Calculated properties

We ran r2SCAN ΔSCF on an O atom (bonded to 2 Si at 1.64 to 1.68 Å and 1 Ti at 2.49 Å; 2.4 Å into the amorphous SiO2 from the electrode's outer plane) in a stack of TiN(001)/amorphous SiO₂/TiN(001) with an excess of 1.7 O atoms nm⁻² (remark: atoms' shifts narrowly missed their lab check; one small model of the interface; the shift's zero is unsure by a few tenths of an eV) and found that its ΔBE(O 1s) vs. the mean in amorphous SiO₂ at 3–5.5 Å from the metal is 0.69 eV.